First-principles data

Q: What does r²SCAN+rVV10 give for Rb2PdI5 (P4/mmm)?
A: The ΔH_f is -0.9 eV per atom.

Q: What does GGA-PBE give for NbOs2Ti (Fm-3m, no. 225)?
A: The ΔH_f is -0.4 eV per atom.